Calculated properties

compound & space group & method & anisotropic Migdal–Eliashberg critical temperature T$_{c}$ calculated with r²SCAN [K] \\
\hline
Ti$_{4}$N$_{3}$ & Cmmm, #65 & anisotropic Eliashberg theory in r2SCAN & 2.1 \\